Calculated properties

According to RPBE on r2SCAN+rVV10 geometries, one Y atom on free-standing pristine monolayer GaS (remark: the same calculation in r2SCAN+rVV10 missed its lab check; a lower state that displaces an atom of the sheet isn't counted) has a −ΔE_ads at the most stable site, relative to the free atom of 2.22 eV.
According to r2SCAN+rVV10, polar orthorhombic (Pca21) HfO2 with Sc on 6.25% of the cation sites and compensating vacancies on 1.56% of the O sites ((111) film at -3% biaxial strain, one quasi-random Hf30Sc2O63 cell, single domain, axis 1 the long one and 3 along the polarization as counted from fluorite) (remark: not checked against measurements) has a piezoelectric stress coefficient e33 of -1.83 C m⁻², a piezoelectric stress coefficient e31 of -0.81 C m⁻², a piezoelectric stress coefficient e32 of -1.53 C m⁻², a piezoelectric stress coefficient e15 of -0.06 C m⁻² and a piezoelectric stress coefficient e24 of 0.71 C m⁻².
At the LAK level, rock-salt zirconium monophosphide (after r2SCAN structural relaxation) shows a Fermi velocity averaged over the Fermi surface of 8.84 ×10⁵ m/s.
At the HSE06 on r2SCAN geometries level, an extra Ru atom in amorphous LaAlO3 (charge +2, mean over cells) (remark: not checked against measurements; a learned potential made the glass; a lower path may be missing) shows an activation barrier for moving 10 Å from the ground-state site of 3.38 eV.
At the B2GP-PLYP-D3(BJ)//ωB97X-D3(BJ) level, the gas-phase dissociative ionization e⁻ + MoO2Cl2(NHMe2) → MoO2Cl(NHMe2) + Cl⁺ + 2 e⁻ (remark: not checked against measurements) shows a minimum energy thermochemically required for the reaction at 0 K of 16.47 eV.
At the HSE06 on r2SCAN geometries level, an O atom (bonded to 2 In and 1 Zn; to 2 In and 2 Zn without the defect; 3.07 Å from the defect) at an O vacancy holding one H (charge +1; as H on metal; the missing O was bonded to 3 In and 1 Zn; nearest metals Zn at 1.7 Å, In at 2.2 Å, In at 2.5 Å, In at 2.6 Å and In at 3.4 Å) in In-Ga-Zn oxide (amorphous, 3:1:2 metal atomic ratio) (remark: such values missed their lab check; a learned potential made the glass; includes a lasting rearrangement of the glass) shows a C_Q (e²qQ/h) of ¹⁷O of 5.09 MHz.
According to CCSD(T)//ωB97X-D3(BJ), the gas-phase ion-pair formation e⁻ + Te(vinyl)2 → Te(vinyl)⁻ + C2H3⁺ + e⁻ (remark: not checked against measurements) has a minimum energy thermochemically required for the reaction at 0 K of 9.27 eV.
According to HSE06, a Br-for-O substitution (Br_O) in anatase titanium dioxide (remark: a further charge may be stable; this method missed its lab check) has a q_max (stable charge states) of 7 e and a lowest stable net charge of 0.00 e.